[r2SCAN+rVV10] free-standing (110) slab of tetragonal (P42/nmc) ZrO2 with 6 cation layers, orientation given for a 3.6 × 3.6 × 5.2 Å bulk cell, excess oxygen bound as peroxide, 1 O per 26 Å² cell on each surface (remark: not checked against measurements; it may have no barrier to the lower form; only metastable): bond length averaged over cation layer 1 as counted from each of the two surfaces = 2.136 angstrom, bond length averaged over cation layer 2 as counted from each of the two surfaces = 2.166 angstrom, bond length averaged over cation layer 3 as counted from each of the two surfaces = 2.155 angstrom
[r²SCAN] amorphous InGaZnO4 of low density (5.24 g/cm³), Zn atom (bonded to 4 O at 1.86 to 2.39 Å), defect-free, quenched sample 1 (remark: such values missed their lab check; a learned potential made the glass): electric quadrupole interaction constant C_Q(⁶⁷Zn) = 41.1 MHz, asymmetry parameter η of the electric field gradient tensor = 0.64
[ωB97X-V] transition-state structure for vapor-phase formation of Mo(CH2SiH2CH2SiH2Cl)Cl4 from MoCl5 and cyclo-(CH2SiH2CH2SiH2), doublet path; second reactant: a molecular model of a carbosilane ring of two Si; surface modeled: a low-k organosilicate: forming Si–Cl bond length = 2.53 angstrom, Mayer's bond order for the nascent silicon-chlorine bond = 0.42
[r²SCAN] amorphous oxide with a metal composition of In:Ga:Zn = 1:3:2, Zn atom (bonded to 4 O; 3.79 Å from the defect) at an O vacancy holding one H (charge -1; as H on metal; the missing O was bonded to 1 In, 1 Ga and 1 Zn; nearest metals Zn at 1.8 Å, In at 2.3 Å, Ga at 2.8 Å, Zn at 3.2 Å and Ga at 3.5 Å) (remark: such values missed their lab check; a learned potential made the glass; metals trap two of the electrons, and in HSE06 such forms are almost never as stable as charge +1; includes a lasting rearrangement of the glass): electric quadrupole interaction constant C_Q(⁶⁷Zn) = -20.2 MHz, asymmetry parameter η of the electric field gradient tensor = 0.30
[DD-PBE0 on HSE06 geometries] alpha-alumina, phosphorus incorporated on the aluminum sublattice, charge +1, spin 1/2, about C3 symmetry, nucleus: Al with 6 O at 1.83 to 1.97 Å, 3.67 Å from the atom with the most spin, mean of 3 alike (remark: this charge is never the stable one): ²⁷Al C_Q = -2.80 MHz, site spin magnetisation (Voronoi-cell integration) = 0.003 electrons
[PBE0-D3(BJ)/SMD//B3LYP-D4] aqueous-phase germanium–silicon bond oxidation of Ge(OSiH3)3-SiH3 (a model cluster for SiGe covered by its native oxide) with peracetic acid as the oxidizer, stepwise oxidation mechanism, 3 additional explicit waters, etchant concentration 1 mol/L (remark: this method missed its lab check): reactant-complex free energy at 25 °C, referenced to the free reactants = 21.5 kJ/mol, Gibbs energy at 25 °C of intermediate 1 (bond not yet cleaved) with respect to the infinitely separated reactants = 26.7 kJ/mol, free-energy change from the separated reactants to the second transition state (Ge–Si bond scission accompanied by hydrogen transfer) at 25 °C = 30.3 kJ/mol, free energy of INT2 (bond broken, no replacement group bound) with respect to the isolated reactants at 25 °C = -0.1 kJ/mol, Gibbs energy of the third transition state relative to the separated reactants (2 Ge-O bonds form and O-O breaks, 25 °C) = 44.5 kJ/mol, G(product complex) − G(separated reactants) at 25 °C = -396.6 kJ/mol
[scalar-relativistic r2SCAN] isolated neutral Cl–Xe diatomic system, lowest electronic state found, interaction energy divided by the bare nuclear Coulomb repulsion (remark: not checked against measurements): φ(r = 0.25 Å) = 0.180, φ(r = 0.3 Å) = 0.143, φ(r = 0.35 Å) = 0.113, φ(r = 0.4 Å) = 0.0905, φ(r = 0.45 Å) = 0.0742, φ(r = 0.5 Å) = 0.0620
[ωB97M-V//r2SCAN+rVV10] amorphous HfO2 with 6.7 OH per nm², carrying the product of O-H* + Ru(EtCp)2 → O-Ru(EtCp)* + EtCpH, reaction Ru(EtCp)* + H2 → RuH(EtCp)* + H* (with that H on an atom that held the fragment), 1.19 nm² cell (remark: not checked against measurements; one patch of a glass that a learned potential made; the reference surface relaxed to a lower form): transition-state level, with the zero of energy at the separated reactants = 0.56 eV, energy of the adsorbed products relative to the separated reactants = 0.44 eV
[HSE06-D3(BJ)//r2SCAN+rVV10] amorphous SiO2 with 4.1 OH per nm², etch step (*O)2SiF2 + H2(g) → (*O)SiHF2 + *OH (H2 breaking the Si-O back bond; once the site has reacted with 1 HF), at the Si that starts bonded to F at 1.57, F at 1.58, O at 1.60 and O at 1.61 Å, whose 1.61 Å bond breaks, 1.45 nm² cell (remark: not checked against measurements; one patch of a glass that a learned potential made; one site of one small amorphous model; the surface is metastable, as it has a lower form): adsorption energy E_ads before reaction (negative = exothermic) = -0.05 eV, reaction energy ΔE_r (product relative to isolated reactants) = 0.69 eV, net energy change from non-interacting reactants to product at the preferred site among those tested = 0.59 eV
[harmonic transition-state theory on RPBE//rev-vdW-DF2] surface reaction CH3C_ads → CH3_ads + C_ads over Rh(111): log10(k_f/s⁻¹) at 200 °C = -5.4, log10(k_f/s⁻¹) at 300 °C = -2.1, log10(k_f/s⁻¹) at 400 °C = 0.2, log10 of the reverse rate constant in s⁻¹ at 300 °C, per site at unit coverages = 7.5
[LAK on r2SCAN geometries] Bi-substituted SiGe (F-43m, 1.56% Bi occupancy on the Ge site, 3.7×10²⁰ cm⁻³), ordered alloy supercell, periodic charge-neutral doping, pristine r2SCAN lattice constants, SOC not included (remark: the same calculation in HSE06 missed its lab check): Fermi energy E_F above the valence-band maximum (VBM) = 1.191 eV, electron effective mass from the plasma frequency = 0.332 m0, unscreened Drude plasma energy = 1.23 eV
[RPBE//rev-vdW-DF2] RuCl4* + AlH3* → AlH3Cl* + RuCl3* on RuAl(100) (Al termination): activation barrier with respect to the separately adsorbed reactants = 0.76 eV
[ωB97M-V/SMD//B3LYP-D4] first transition state in the aqueous cleavage of the Si-O bond of Si(OH)2F-OSiH3 (a cluster model of SiO2) by HO2⁻ (keeping its O-O bond), 3 further explicit waters, etchant at 1 mol/L, associative path; at this point: Si-O forms: Si-O WBO (bond to leaving group) = 0.69, q_IAO(central Si) = 1.94 e, IAO charge on the leaving O = -1.02 e, Si-O WBO (bond being formed) = 0.22
[PBEsol] La5Ni2Al3 [Cmcm], r2SCAN structure, axes b < c < a: areal ballistic conductance for transport normal to the (111) plane = 0.261 ×10¹⁵ S/m²
[TASK] V_O defect in the interface region of a-SiO2 on a-InGaZnO4, 5.6 Å from interface 1 in a-SiO2, coordinated by 2 Si (remark: one site in one model; not converged with the cell's size; the same calculation in HSE06 missed its lab check): E_t − E_v (+2/+1), a-InGaZnO4 = 2.46 eV
[r²SCAN] indium zinc oxide (amorphous, 1 In per 3 Zn), O atom (bonded to 4 Zn; 3.91 Å from the defect) at interstitial H (charge +1; as a hydroxyl; nearest metals Zn at 2.4 Å, Zn at 2.4 Å, Zn at 2.5 Å, Zn at 2.9 Å and Zn at 2.9 Å) (remark: such values missed their lab check; a learned potential made the glass): NQCC C_Q for ¹⁷O = 2.25 MHz, asymmetry parameter η of the electric field gradient tensor = 0.47
[RPBE on rescaled r2SCAN geometries] tungsten (W) [Im-3m], P at a vacancy trap site, vacancies in thermal equilibrium, P2 partial pressure of 1 bar, neglecting compound formation (remark: not checked against measurements): log10 of the phosphorus solubility (atoms per host atom) at 100 °C = -12.9, log10 of the phosphorus solubility (atoms per host atom) at 400 °C = -8.8, log10 of the phosphorus solubility (atoms per host atom) at 800 °C = -6.8
[r2SCAN on r2SCAN+rVV10 geometries] (2×2)-O_hcp/Ru(0001) at θ_O = 0.25, Si atom (bonded to 3 H and Cl) of intact adsorbed SiH3Cl, surface coverage 0.99 nm⁻² (remark: at best metastable, as a reacted form is lower): ground-state Bader charge of Si = 2.64 e, Bader atomic charge q(Si) in the core-hole final state, hole charge counted = 1.57 e, Bader electron gain ΔN of the adsorbate in response to core ionization (overestimates the transferred charge) = 0.61
[PBE0-D3(BJ) on r2SCAN+rVV10 geometries] Si32C16O48H32 model of organosilicate glass (SiCOH) in which one bridge in four is CH2, reaction Si-C + H2 → Si-H + H-C of one molecule with one Si-C bond, attack on Si bonded to 1 O and 3 C, cleaving one 1.86 Å bond to C that carries 2 H and 2 Si, at 99°, 107° and 132° to that bond, site chosen for low TS energy (remark: the same calculation in r2SCAN+rVV10 missed its lab check on reaction energies; the glass is a bond-switching model): energy of the product minus that of the free molecule plus the empty glass = 0.33 eV
[r2SCAN+rVV10] Pca2₁ Hf0.5Zr0.5O2 with 6.25% La on cation sites, compensated by vacancies on 1.56% of O sites, (001) film, in-plane biaxial strain 0%, a single quasi-random Hf15Zr15La2O63 configuration (remark: not checked against measurements): a = 5.281 angstrom, unit-cell parameter b = 5.066 angstrom, lattice constant c = 5.109 angstrom
[rev-vdW-DF2//r2SCAN+rVV10] amorphous Si3N4 with 4.3 NH2 and 4.3 NH per nm², tetrakis(dimethylamido)hafnium adsorbed on a full inhibitor layer of hexafluoroacetylacetone (enol) (bound by Hhfac + NH2* → C5HO2F6* + NH3; 1.7 per nm²), less one molecule per cell,, 1.16 nm² cell (remark: not checked against measurements; one patch of a glass that a learned potential made; the slab has a lower form): molecular adsorption energy, E(surface + molecule) − E(surface) − E(molecule) = -0.90 eV
[LC-ωPBE-D3(BJ)/SMD//B3LYP-D4] reaction Si(OH)3-OSiH3 + HF + CH3COOH (aq, Si-O cleavage, SiO2 cluster model), extra explicit H2O: 3, etchant: 1 mol/L, preassociated, mechanism: associative (remark: this method missed its lab check; in ωB97M-V/SMD it lies below a neighboring minimum, so is no barrier from that side): Gibbs free energy change from the isolated reactants to the second transition state (hydrogen transfer) at 25 °C = 31.0 kJ/mol, ΔG_TS4 relative to the sum of the isolated reactants (Si-O scission, T = 25 °C) = 46.1 kJ/mol
[r²SCAN] ordered Hf0.5Zr0.5O2 [Pc], hydrogen interstitial, ferroelectric orthorhombic phase with alternating (001) planes of Hf and Zr, q = -1 (remark: such values missed their lab check): initial-state O 1s ΔBE referenced to the defect-free host (1 atom, distance to defect center 2.1 Å, algebraic minimum over 2 nonequivalent sites at that distance) = -0.33 eV, O 1s BE(defective) − BE(pristine), initial state only, single atom, higher-valued of 2 kinds of site at 2.1 Å from the defect centre = -0.09 eV, O 1s BE shift vs. the defect-free crystal in the initial-state approximation (single atom 2.3 Å from the defect centre, 3rd highest in value of 3 environments at this distance) = -0.14 eV, initial-state ΔE_B(O 1s) w.r.t. perfect crystal (one atom at r = 2.3 Å from defect center, 2nd highest value of 3 site types at this r) = -0.05 eV, initial-state O 1s core-level binding-energy shift relative to the perfect crystal (single atom 2.3 Å from the defect center, highest value among 3 inequivalent sites at that distance) = 0.07 eV, initial-state chemical shift of the oxygen 1s binding energy for one atom 2.5 Å from the centre of the defect, referenced to the perfect lattice = 0.02 eV
[PBEsol on r2SCAN+rVV10 geometries] perovskite SrTiO3 with 1 Zr for Ti in 4 formula units, (111) film clamped to the lattice of SrRuO3, space group P1, pseudocubic axes a ≤ b ≤ c (remark: not checked against measurements; for one orientation of the dopants): mean Born effective charge Z*_aa of Sr = 2.49 e, average Born effective charge of Sr along the b axis = 2.51 e, average Born effective charge of Sr along the c axis = 2.60 e, mean Born effective charge Z*_aa of Zr = 6.50 e, average Born effective charge of Zr along the b axis = 6.48 e, average Born effective charge of Zr along the c axis = 6.59 e
[r2SCAN on r2SCAN+rVV10 geometries] clean Mo(110), Ru atom (in C5H5Ru; bonded to 5 C, and to 4 Mo of the surface) of the adsorbed product of the step RuCp2 → Ru(C5H5)* + C5H5*, surface coverage 0.89 nm⁻² (remark: the product may have lower forms): ground-state Bader charge of Ru = -0.29 e, Bader atomic charge q(Ru) in the core-hole final state, hole charge counted = -0.51 e, Bader electron gain ΔN of the adsorbate in response to core ionization (overestimates the transferred charge) = 1.13
[r2SCAN+rVV10] fluorosilicate glass (SiOF) with 7 atomic percent fluorine (model composition Si36F8O68), one H2O molecule, single-cell bottleneck in a ring containing 7 silicon and 7 oxygen atoms, center-to-nearest-atom distance 2.08 Å in the pristine glass, closest approach 2.17 Å between H and O (remark: the glass is a bond-switching model; one of the path's saddles is unconfirmed, so the barrier may be too low): diffusion jump length λ = 3.9 angstrom, max. net displacement of a matrix atom in the diffusion jump = 0.5 angstrom, energy barrier for that single jump from its higher-energy side at coarser settings = 0.12 eV, single-hop migration barrier from the deeper site (coarser settings) = 0.56 eV
[optB88-vdW//PBE0-D3(BJ)] gas-phase reaction Al(iPr-amd)(CH3)2 → Al(CH3)2 + iPr-amd, iPr-amd: N,N'-diisopropylacetamidinate (remark: not checked against measurements): molar reaction enthalpy at 298 K = 479.1 kJ/mol
[r²SCAN] scandium trialuminide (Al3Sc) [Pm-3m], freestanding 0.72-nm-thick (110)-oriented thin film, 5 atomic layers, Al-terminated on both sides, T = 300 K, transport along [001] (remark: not checked against measurements): ballistic conductance per unit width G/W = 7.37 G₀/nm, ballistic conductance per unit cross-sectional area = 0.791 ×10¹⁵ S/m², bulk-normalized ballistic conductance per area = 1.36, bulk-normalized conductivity (CRTA, same τ as bulk) = 1.00
[r²SCAN] NiSi [Pnma] (remark: not checked against measurements): E_f(Schottky) per formula unit, defects at infinite separation = 2.73 eV, formation energy of a well-separated antisite pair = 4.19 eV, Ni Frenkel pair formation energy for well-separated defects = 2.68 eV, Si Frenkel pair formation energy for well-separated defects = 5.02 eV
[PBEsol] aluminum nitride (AlN) [P6_3mc], ordered alloy formed by replacing 1 out of every 4 Al atoms with Sc, wurtzite phase, neutral Al3ScN4 cell with P3m1 symmetry, Sc ordered in complete (0001) layers, under uniaxial tensile stress along [0001]: true stress at 15% tensile strain = 33.8 GPa, true stress at 17.5% tensile strain = 34.3 GPa, true stress at 18.8% tensile strain = 33.6 GPa, true stress at 20% tensile strain = 31.5 GPa
[r2SCAN+rVV10] rs-AlN with 66.7 cation% Ga, fully relaxed, single Ga32Al16N48 SQS (remark: this method missed its lab check): relative energy with respect to the wurtzite phase = 734.5 meV per formula unit
[PBEsol] CaCu5-type YCu5 (remark: not checked against measurements): combined area of the spin-up and spin-down Fermi surfaces = 32.0 Å⁻², Fermi velocity averaged over the Fermi surface = 6.57 ×10⁵ m/s, density of states at the Fermi level = 0.485 states/(eV atom)